First-principles data

symmetric Σ5 [001] tilt grain boundary on the (310) plane of CsCl-type NiAl containing Al in place of Ni, 3.86 solute atoms per nm² by r²SCAN + Landauer transport (remark: this method missed its lab check on pure metals' clean boundaries; the solute changed the boundary's structure; may not be converged) => specific resistance added to the clean boundary's 0.262 fΩ m², specific resistance 0.837 fΩ m², mean electron reflection probability 45.6 %, Landauer conductance per area 0.5447 ×10¹⁵ S/m²